Computed values

r2SCAN+rVV10//rev-vdW-DF2 predicts that TiI4/C54-TiSi2(111) (Si termination, I precoverage 5.9 nm⁻²) (1.36 nm² surface supercell) (remark: the same calculation in rev-vdW-DF2 missed its lab check on clean surfaces; an adsorbed state may be short-lived; the layer has a lower arrangement that the search missed; it binds differently on the clean surface) has an E_ads − E_ads(clean surface), positive if weaker of 0.82 eV.
HSE06 hybrid DFT predicts that P_In-C_P in InP (indium phosphide) (charge 0, spin 1/2, about Cs symmetry, nucleus: P with 3 In at 2.56 to 2.58 Å and 1 P at 2.60 Å, with the most spin) (remark: the isotropic part lacks core polarization) has an isotropic hfcc a(³¹P) of 800 MHz and a dipolar ³¹P hyperfine coupling T (A∥ = A_iso + 2T) of 66.1 MHz.
rev-vdW-DF2 gives the band of the O-H stretch of weakly hydrogen-bonded OH bonded to Si (the lower in wavenumber of 2 such; one mode per cell) at the reacting site after the step O-SiMe3* + AlMe3 → O-AlMe2* + SiMe4 (earlier: SiMe3(NMe2) binds at O-H and loses NMe2 as HNMe2) on hydroxylated (101) face of α-cristobalite SiO2 with 4.9 OH nm⁻² present as single silanols (1.6 nm² supercell) (remark: the product may have lower forms) a mean internuclear distance r of the bonds taking part in the stretch of 0.976 Å.
HSE06 at r2SCAN's lattice gives La_Hf-C_O in ordered Hf0.5Zr0.5O2 (Pc) (polar ortho. phase, Hf and Zr (001) planes stacked alternately, O site of coordination number 4, net charge +1, C1 defect symmetry) an average distance between the defect C atom and 2 neighboring O atoms of 1.474 Å.
transition-state theory on RPBE with r2SCAN+rVV10's prefactor gives an isolated B adatom on Re(0001) (remark: the same calculation in r2SCAN+rVV10 missed its lab check on barriers) a single-path hopping rate in the most favorable direction at 25 °C of 92000 s⁻¹, a single-path hopping rate in the most favorable direction at 100 °C of 3.7e+06 s⁻¹, a single-path hopping rate in the most favorable direction at 250 °C of 2.5e+08 s⁻¹ and a single-path hopping rate in the most favorable direction at 400 °C of 2.6e+09 s⁻¹.
r2SCAN+rVV10 predicts that the band of the torsion of CH3 bonded to N (mixed with the skeletal bend at Hf bonded to Ge and three N; 3 modes per cell) at the reacting site after the step Ge-H* + Hf(NMe2)4 → Ge-Hf(NMe2)3* + HNMe2 on Ge(100)-(2×1):H with one H bonded to each Ge of every dimer (1.3 nm² supercell) (remark: not checked against measurements; the product may have lower forms) has an infrared intensity I⊥ (per cell, field perpendicular to the surface plane) of 13 km/mol.
HSE06 on r2SCAN geometries gives an O atom (bonded to 4 In; 3.00 Å from the defect) at interstitial H (charge +1; as a hydroxyl; nearest metals In at 2.6 Å, In at 2.6 Å, Ga at 2.6 Å, Ga at 2.7 Å and In at 3.0 Å) in amorphous 3:2:1 indium-gallium-zinc oxide (remark: such values missed their lab check; a learned potential made the glass) a ¹⁷O C_Q of 1.21 MHz.
r2SCAN+rVV10 predicts that HNMe2 adsorbed on β-Si3N4(10-10) with 4.5 NH2 and 4.5 NH per nm² (molecular adsorption, coverage 0.76 nm⁻²) has an energy cost of deforming the surface to its adsorbed geometry of 0.15 eV, an energy cost of distorting the adsorbate from its free geometry to its adsorbed geometry of 0.00 eV, an interaction energy of the deformed adsorbate and surface of -0.72 eV and a dispersion component of the adsorption energy from the nonlocal correlation functional of -0.26 eV.
HSE06 hybrid DFT predicts that interstitial oxygen near the interface between amorphous HfO2 and the underlying amorphous SiO2 (depth 5.0 Å in amorphous SiO2 measured from interface 1, bonds to 1 O and 1 Si in the 0 charge state and to 2 Si in the -2 state) (remark: one site in one model; this method missed its lab check) has an isotropic hyperfine coupling constant A_iso of the 17O nucleus with the most spin density, charge state -1 of -43.3 MHz.
r2SCAN molecular dynamics predicts that one impact of a neutral 35 eV Ar atom on F-bearing amorphous Al2O3, rearranged (0° incidence, targeted 0.1 Å from the highest atom, which is F, passing 0.07 Å from F 1.3 Å over the top and 0.98 Å from Al level with the top, 0 K slab) (remark: one trajectory, not a mean; a learned potential made the glass) has a maximum depth d_max of Ar below the topmost host atom (negative above it) of 0.05 Å, a distance of closest approach between the projectile and any Al atom of 2.57 Å, a distance of closest approach between the projectile and any F atom of 1.43 Å, a distance of closest approach between the projectile and any O atom of 2.44 Å, a maximum recoil energy of any Al target atom of 4.85 eV and a maximum recoil energy of any O target atom of 2.31 eV.
rev-vdW-DF2 gives a lone phosphorus adatom on monolayer MoTe2 (remark: not checked against measurements) an adsorption energy relative to the free atom (negative = bound) of -0.817 eV.
RPBE//rev-vdW-DF2 predicts that the reaction SiF3* → SiF2* + F* on Mo/Si-terminated tetragonal MoSi2(110) has an energy barrier for the surface reaction from the adsorbed initial state of 0.82 eV.
r2SCAN meta-GGA gives an O atom (bonded to 2 Ga and 1 Zn at 1.84 to 1.96 Å) in amorphous ternary oxide containing gallium and zinc in a mole ratio of 2 to 1 (melt-quench model no. 5, without defects) (remark: such values missed their lab check; a learned potential made the glass) a ¹⁷O C_Q of 5.32 MHz and a η (EFG) of 0.49.
RPBE//rev-vdW-DF2 gives SiFCH3 adsorbed on Pt(111) (remark: the same calculation in rev-vdW-DF2 missed its lab check) a formation energy referenced to gas-phase CH4, SiH4, HF and H2 of -2.24 eV.
PBEsol ΔSCF on r2SCAN+rVV10 geometries predicts that a B atom (in B2H5; bonded to 3 H and B, and to Al of the surface) of the adsorbed product of the step B2H6 → H* + B2H5* (B2H6 dissociates at its B-H bond) on Al(111) (clean surface) (adsorbed at an areal density of 0.91/nm²) (remark: its lab check passed, but had no case like this; the product may have lower forms) has a B 1s core-level binding energy (CLBE, Fermi-level reference, aligned to one measured peak) of 189.40 eV.
DD-PBE0 on HSE06 geometries gives Sc_Hf-Mg_Hf in m-hafnium oxide (charge 0, spin 1/2, about C1 symmetry, nucleus: O with 1 O at 1.33 Å, 1 Sc at 2.28 Å, 1 Hf at 2.30 Å and 1 Mg at 2.44 Å, with the most spin) (remark: the sign means little, as η is near 1) a CQ(¹⁷O) of -14.2 MHz.
rev-vdW-DF2 gives the reaction Cu(P(CH3)3)(acac)* → Cu(CH3C(O)CHC(CH2)O)(P(CH3)3)* + H* on Al-terminated θ-CuAl2(001) precovered with 5.5 C2H5 per nm² (1.83 nm² cell, acac: acetylacetonate) (remark: this method missed its lab check on clean surfaces' barriers; the surface itself rearranges; an adsorbed state may be short-lived; it may split as it lands; the layer rearranges into a higher form than its reference, and a lower one may exist) an energy barrier for the surface reaction from the adsorbed initial state of 1.57 eV.
r2SCAN meta-GGA gives a Ga atom (bonded to 4 O; 3.87 Å from the defect) at an O vacancy holding one H (charge +1; as H on metal; the missing O was bonded to 2 In and 2 Ga; nearest metals Ga at 2.1 Å, In at 2.2 Å, Ga at 2.4 Å, In at 2.9 Å and In at 3.4 Å) in amorphous ternary oxide containing indium and gallium in a mole ratio of 1 to 1 (remark: not checked against measurements; a learned potential made the glass; the structure isn't a minimum in HSE06; without the cell's charged background, about 0.2 eV higher per unit of positive charge; with the core hole its sign may differ) an initial-state gallium 1s core-electron binding energy minus its mean value in the film without defects of 0.37 eV and a defect-induced initial-state shift in the Ga 1s binding energy of the same atom of 0.06 eV.
r2SCAN meta-GGA gives an In atom (bonded to 6 O; 3.62 Å from the defect) at an O vacancy with one H 2.8 Å away (charge -1; as H on metal; the missing O was bonded to 3 In and 1 Ga; the metals nearest to the vacant site are Ga at 1.4 Å, In at 2.0 Å, In at 2.5 Å, In at 3.6 Å and Ga at 3.9 Å) in amorphous 3:1:1 indium-gallium-zinc oxide (remark: such values missed their lab check, which had only other elements; a learned potential made the glass; metals trap two of the electrons, and in HSE06 such forms are almost never as stable as charge +1) a ¹¹⁵In quadrupolar coupling constant C_Q of -111 MHz and a η (EFG) of 0.14.
r2SCAN meta-GGA predicts that interstitial Ar at the Lomer edge dislocation in Si (Fd-3m) (Burgers vector 1/2⟨110⟩, line along ⟨110⟩, glide plane (001), core structure: 5/7 ring, one defect per 15.4 Å of line) (remark: this method missed its lab check; the crystal between the cell's cores is strongly sheared) has an Eb to the dislocation (Eb > 0 attractive), EF − E_VBM = 0.21 eV of 3.90 eV and an Eb to the dislocation (Eb > 0 attractive), EF − E_VBM = 0.54 eV of 3.90 eV.
HSE06 on r2SCAN geometries predicts that an In atom (bonded to 6 O at 2.12 to 2.33 Å) in a-In2O3 (melt-quench model no. 7, without defects) (remark: such values missed their lab check, which had only other elements; a learned potential made the glass) has a ¹¹⁵In quadrupolar coupling constant C_Q of -247 MHz.
LAK with a full core hole on r2SCAN geometries predicts that an O atom (neighbours Ga at 1.84 Å (which has 4 O), Ga at 1.88 Å (4 O), In at 2.15 Å (6 O)) in amorphous 1:4:1 indium-gallium-zinc oxide (non-defective cell, melt-quench realization 8, spectrum broadened by 1 eV, photon energies calibrated using the experimental ZnO peak) (remark: not checked against measurements; a learned potential made the glass) has an O K-edge σ_abs at peak 1 of 2 of 1.03 Mb and an O K-edge XAS intensity at the top of peak 2 of 2 (as a cross section) of 0.89 Mb.
r2SCAN+rVV10//rev-vdW-DF2 gives the reaction BH2OC(CH3)(CHC(CH3)(O))* → BHOC(CH3)(CHC(CH3)(O))* + H* on Co(0001) (remark: the same calculation in rev-vdW-DF2 missed its lab check; a lower, chelated state may have been missed) an energy barrier for the surface reaction from the adsorbed initial state of 0.44 eV.
DD-RSH-CAM gives Cr_i in ordered Ge0.25Si0.75 (P-4m2) (ordered alloy) (remark: a lower state may be missing; a less sure level; may be too deep; less sure for a partly filled d or f shell; this method missed its lab check) an Ec − ε(+/0) of 0.01 eV.
ωB97X-D3(BJ) gives gaseous Mo((CH3)3CN)2(N(CH3)2)(NH2NH) a dipole moment of 1.89 D.
transition-state theory with Eckart tunneling on PBE0-D3(BJ)//ωB97X-D3(BJ) predicts that the gas-phase abstraction Rh(MeCp)(chd) + CH3 → Rh(cyclo[C(CH2)CHCHCHCH])(chd) + CH4 (chd: 1,3-cyclohexadiene) (remark: not checked against measurements) has a decadic logarithm of the reaction rate constant in cm³ per molecule per second at 100 °C in the high-pressure limit of -16.8, a decadic logarithm of the reaction rate constant in cm³ per molecule per second at 200 °C in the high-pressure limit of -16.2, a decadic logarithm of the reaction rate constant in cm³ per molecule per second at 300 °C in the high-pressure limit of -15.7 and a decadic logarithm of the reaction rate constant in cm³ per molecule per second at 400 °C in the high-pressure limit of -15.3.
r2SCAN meta-GGA predicts that S on Si's site near the interface of pseudomorphic Si0.75Ge0.25 on Si(001) (at a depth of 3.3 Å in the Si0.75Ge0.25 from interface 1) (remark: one site in one model; shallow levels aren't counted) has an equilibrium charge state with EF = E_VBM of Si0.75Ge0.25 of 1 e and a stable charge q at the Si0.75Ge0.25 conduction-band edge Fermi level position of 0.00 e.
DLPNO-CCSD(T)/CBS//B3LYP-D4 plus ωB97M-V/SMD solvation with no outer waters predicts that the uptake of dissolved C2H3N3 by the aqueous [Au(C2H3N3)(H2O)]⁺ cation to form [Au(C2H3N3)2]⁺ with loss of one H2O (ligand, in any protonation state: 1,2,4-triazole) (remark: the same calculation in ωB97M-V/SMD missed its lab check; the method's mean absolute error on like measurements is 9.5 log units) has a log₁₀ K_bind (25 °C) of 9.3.
CCSD(T)//ωB97X-D3(BJ) predicts that the gas-phase dissociation NbEtF4 → NbEtF3 + F (remark: not checked against measurements) has a BDE(0 K) of 5.42 eV.
ωB97M-V/SMD//B3LYP-D4 with 12 explicit outer waters gives [Pt(CH2N5)2(H2O)2] in aqueous solution (square planar, singlet, ligand bound by 2 ring N; ligand, in any protonation state: 5-aminotetrazolate) a net intrinsic atomic orbital charge of the outer-sphere water molecules of -0.01 e.
r2SCAN meta-GGA gives Ge_La in hexagonal lanthanum oxide (P-3m1) (net magnetization 0 μB (q = -1), 1 μB (q = -2)) (remark: one charge is never the lowest (negative U); one vibration describes it poorly; such values missed their lab check) a Huang–Rhys factor S for relaxation in charge state -1 from the geometry of charge state -2 of 71, a ħΩ (charge -1, -1/-2 configuration coordinate) of 24 meV and a ħΩ (charge -2, -1/-2 configuration coordinate) of 18 meV.
HISS + one-dimensional multiphonon theory with HSE06 coupling gives V_F in alpha-calcium fluoride (net magnetization 1 μB (q = 0), 0 μB (q = -1)) (remark: near or past the s-wave limit, so it only shows fast capture; such values missed their lab check badly, and real capture can be far faster) an electron-capture cross section of the 0 charge state at room temperature, direct multiphonon process of 8.4e-14 cm².